DFT results

aluminum-doped HfO$_2$, antipolar orthorhombic phase (Pbca), 18.8% of cation sites doped, 4.69% of oxygen sites vacant as compensation, fully relaxed Hf$_{26}$Al$_6$O$_{61}$ supercell, one special quasi-random structure / HSE06 on r²SCAN+rVV10 geometries (remark: not checked against measurements) / calculated bandgap energy (counting any defect levels) 5.71 eV
amorphous InGaZnO4 (cooled at 3 K/ps), O atom (neighbours Zn at 1.88 Å (which has 4 O), Ga at 1.91 Å (5 O), In at 2.09 Å (6 O)), defect-free, quenched sample 3, 1 eV broadening, energy scale calibrated to ZnO's measured peak / r²SCAN with half a core hole (remark: such values missed their lab check; a learned potential made the glass) / oxygen K-edge XAS onset (0.25 Mb cross-section threshold) 531.88 eV / normalized first moment of the O K-edge XAS spectrum over 528–548 eV 538.87 eV / 1st peak energy in O K-XANES (of 2 peaks) 534.5 eV / O K-edge absorption peak energy (2nd of 2 peaks) 536.8 eV
delta-tantalum nitride / TASK (remark: not checked against measurements; the lattice has imaginary phonons at 295 K in one or more functionals) / resistivity–mean free path product, constant-λ approximation 4.62 ×10⁻¹⁶ Ω m²
bare W(110), bis(cyclopentadienyl)dimethylhafnium adsorbed on a full inhibitor layer of butylphosphonic acid (bound by BuPO3H2 → PC4H10O3* + ½ H2; 5.4 per nm²), 1.48 nm² cell / transition-state theory on r²SCAN+rVV10 (remark: not checked against measurements; with estimated vibrations) / Arrhenius E$_{des}$ for intact molecular desorption at 250 °C 0.50 eV / log10 of the frequency factor for molecular desorption in s⁻¹ at 250 °C 17.8 / log10 of the molecular desorption rate constant in s⁻¹ at 150 °C 11.9 / log10 of the molecular desorption rate constant in s⁻¹ at 250 °C 13.0
C$_2$H$_2$(ads) on the mixed Sc–Si termination of ScSi(010) (unit cell edges c < a < b) / detailed balance with unit sticking on rev-vdW-DF2 (remark: this method missed its lab check on binding energies; the program warned about an electronic state) / log10 of the rate constant for desorption in s⁻¹ at 200 °C -4.8 / log10 of the rate constant for desorption in s⁻¹ at 300 °C -1.0 / log10 of the rate constant for desorption in s⁻¹ at 400 °C 1.6
the aqueous equilibrium [Cu(H2O)6]²⁺ + C6H4N3⁻ ⇌ [Cu(C6H4N3)(H2O)4]⁺ + 2 H2O, ligand, in any protonation state: benzotriazole / PBE0-D3(BJ)/SMD//B3LYP-D4 with no outer waters (remark: the same calculation in ωB97M-V/SMD missed its lab check; the method's mean absolute error on like measurements is 8.8 log units) / base-10 logarithm of the binding constant K at 25 °C 13.3
CaCu5-type YCu$_5$, grain-boundary-free, perfectly rough surfaces (p = 0), orientationally averaged / PBEsol + a Boltzmann size-effect model (remark: not checked against measurements; its bulk resistivity comes from a calculation that missed its lab check) / square-wire resistivity at 295 K and 5 nm linewidth 33.6 uOhm cm / square-wire resistivity at 295 K and 10 nm linewidth 22.1 uOhm cm / square-wire resistivity at 295 K and 20 nm linewidth 16.3 uOhm cm / square-wire resistivity at 295 K and 50 nm linewidth 13.0 uOhm cm
clean (110) surface of molybdenum, phenol adsorbed, 1.12 nm² supercell / transition-state theory on optB88-vdW//r²SCAN+rVV10 (remark: not checked against measurements) / Arrhenius E$_{des}$ for intact molecular desorption at 250 °C 2.51 eV / log10 of the molecular desorption rate constant in s⁻¹ at 150 °C -11.2 / log10 of the molecular desorption rate constant in s⁻¹ at 250 °C -5.5 / log10 of the molecular desorption rate constant in s⁻¹ at 350 °C -1.6 / log10 of the molecular desorption rate constant in s⁻¹ at 450 °C 1.1
Si (silicon), Pt$_{Si}$–O$_{i}$ center, charge -1, spin 1/2, about Cs symmetry, nucleus: Si with 4 Si at 2.33 to 2.37 Å, 3.99 Å from the atom with the most spin, mean of 2 alike / DD-PBE0 on HSE06 geometries (remark: sensitive to the k-mesh; rough, as it's sensitive to the k-mesh; the isotropic part lacks core polarization) / A$_{iso}$(²⁹Si) -15.6 MHz / ²⁹Si dipolar hyperfine coupling T (A∥ = a$_{iso}$ + 2T) -2.97 MHz
the reaction Ir(EtCp)(cod)* → Ir(EtCp)* + cod* on Ir(211), cod: 1,5-cyclooctadiene / harmonic transition-state theory on RPBE//rev-vdW-DF2 (remark: the barrier may be far too high, as the path may not begin at the reactant's lowest pose; the saddle is mainly another motion than the bond's breaking) / base-10 logarithm of the forward reaction rate constant in s⁻¹ at 200 °C -8.9 / base-10 logarithm of the forward reaction rate constant in s⁻¹ at 300 °C -4.6 / base-10 logarithm of the forward reaction rate constant in s⁻¹ at 400 °C -1.6 / 300 °C reverse rate constant per site at unit coverages, log10(k/s⁻¹) -26.1 / log10 of the fraction of gas-phase collisions with the surface that lead to reaction at 300 °C -19.2
cyclo[C(CHCH$_3$)CHCHCHCH]* ⟶ cyclo[C(CCH$_3$)CHCHCHCH]* + H* on CoSi$_2$(111) with Si termination / harmonic transition-state theory on RPBE//rev-vdW-DF2 / base-10 logarithm of the forward reaction rate constant in s⁻¹ at 200 °C 5.7 / base-10 logarithm of the forward reaction rate constant in s⁻¹ at 300 °C 7.0 / base-10 logarithm of the forward reaction rate constant in s⁻¹ at 400 °C 7.9 / 300 °C reverse rate constant per site at unit coverages, log10(k/s⁻¹) 9.7 / log10 of the fraction of gas-phase collisions with the surface that lead to reaction at 300 °C -10.3
one V adatom on free-standing graphene with a H-saturated four-atom hole (one C and its three neighbours removed), one H per each of 6 edge atoms, initial adsorption site, periodic layer of 74 atoms per supercell / r²SCAN+rVV10 / work function Φ from the vacuum level on the atom's side 3.74 eV
HCHO + H⁻ channel of DEA to gaseous OCH$_3$, parent molecule: methoxy radical / PBE0-D3(BJ)//ωB97X-D3(BJ) (remark: not checked against measurements) / E$_{th}$ (thermochemical, 0 K) 0.48 eV
the gas-phase reaction SiH3(NsBu2) + HF → SiH2F(NsBu2) + H2 / PBE0-D3(BJ) / molar enthalpy of reaction, Δ_rH_m, at 298 K -135.5 kJ mol⁻¹ / reaction entropy change at 298 K, 1 bar -33 J/(mol K)
a regular C-C bond with added O near the interface of SiO2 on the polar faces of 4H-SiC (model 4), 1.1 Å into the 4H-SiC from interface 1, the Si face, (0001), of 4H-SiC against SiO2 / HSE (remark: one site in one model; a metastable level; the passivant doesn't stay bonded at the defect; the defect moves or rebonds away from this site; includes a wider rearrangement of the stack; this method missed its lab check) / defect level (+2/+1) above E$_V$ of 4H-SiC 1.01 eV / defect level (+1/0) above E$_V$ of 4H-SiC 0.61 eV
bulk crystalline AlF$_3$ (R-3c), etch reaction AlF3(s) + HCl(g) → AlF2Cl(g) + HF(g) / rev-vdW-DF2//r²SCAN+rVV10 (remark: only r2SCAN+rVV10 has a lab check's verdict) / energy of the overall reaction per atom removed 3.07 eV
RuAl (ruthenium aluminide) (Pm-3m), randomly located hydrogen interstitial defects (H_i), 2.8 defects per 100 lattice sites, static lattice, directionally averaged / r²SCAN + Kubo-Greenwood on PBEsol geometries (remark: not checked against measurements) / residual electrical resistivity 2.2 uOhm cm / specific residual resistivity of the defects ρ$_0$/c 0.78 μΩ cm per % of sites
TiSi$_2$ (titanium disilicide) (Fddd), P$_{i}$ center, another low site, P takes a site of Si and pushes that atom out, P next to 3 Si and 4 Ti, host Si displaced off the lattice sites, 0.44 Å from the nearest ideal Si site / PBEsol on rescaled r²SCAN geometries (remark: not checked against measurements; a lower, broken-up form of the interstitial isn't counted) / relative energy (above r2SCAN's most stable site, which has P next to 4 Si and 4 Ti, host Si displaced off the lattice sites; without zero-point energy) -0.02 eV
a-In$_2$O$_3$, In atom (bonded to 5 O; 3.99 Å from the defect) at an O vacancy holding one H (charge +1; as H on metal; the missing O was bonded to 3 In; nearest metals In at 1.9 Å, In at 2.0 Å, In at 2.9 Å, In at 3.6 Å and In at 3.7 Å) / r²SCAN (remark: not checked against measurements; a learned potential made the glass; without the cell's charged background, about 0.2 eV higher per unit of positive charge; with the core hole its sign may differ) / initial-state In 1s core-level shift (CLS) from the mean In binding energy in the defect-free film 0.51 eV / initial-state indium 1s core-electron binding energy minus that of the same atom without the defect -0.05 eV
amorphous TiO2 with 4.1 OH per nm², reaction O-H* + Hf(NMe2)4 → O-Hf(NMe2)3* + HNMe2 (Hf(NMe2)4 = tetrakis(dimethylamido)hafnium) at a full inhibitor layer of acetylacetone (enol) (bound by Hacac + OH* → C5H7O2* + H2O; 2.0 per nm²), 1.46 nm² cell, gas at 10 Pa / transition-state theory on rev-vdW-DF2//r²SCAN+rVV10 (remark: not checked against measurements; one patch of a glass that a learned potential made; with estimated vibrations) / Arrhenius activation energy referenced to the adsorbed state at 250 °C 0.66 eV / lg(k/s⁻¹) for the reaction starting from the adsorbed state, 250 °C 6.7 / log10(k$_{rev}$/s⁻¹) at 250 °C 0.4 / log10 of the reaction probability at 250 °C -9.8
hydrogenated amorphous carbon (a-C:H, 36 at.% H, C$_{96}$H$_{54}$ cell), one N2 molecule, TS geometry, diffusion bottleneck of a single cell, 26-atom C ring, center 1.4 Å from the nearest atom of the guest-free host, shortest contact d(N–H) = 1.69 Å / r²SCAN+rVV10 (remark: the glass is a bond-switching model; for the intact gas, which may also react with the glass) / atoms-in-molecules (AIM) net molecular charge -0.13 e / bond length r of the molecule 1.119 Å / greatest distance moved by any atom of the glass 0.83 Å / strain energy of the glass network 0.66 eV
initially bare amorphous Al2O3, after replacing 5.4 O per nm² by 2 Cl each, 1.11 nm² cell / rev-vdW-DF2//r²SCAN+rVV10 (remark: a rebuilt layer, which a real surface needn't reach; one patch of a glass that a learned potential made) / change in the vacuum level from the unmodified surface, with potentials aligned deep in the slab 1.17 eV
AlAs (aluminum arsenide), Cl$_{As}$ center / r²SCAN with HSE06 band edges / charge-state transition level (2+/0) referenced to the VBM 1.49 eV / charge-state transition level (2+/0) under the CBM 0.60 eV
a-Ga-Zn-O (cation ratio Ga:Zn = 5:1), O atom (bonded to 3 Ga at 1.83 to 1.97 Å), quenched sample no. 1, free of defects / HSE06 on r²SCAN geometries (remark: such values missed their lab check; a learned potential made the glass) / C_Q (e²qQ/h) of ¹⁷O 3.55 MHz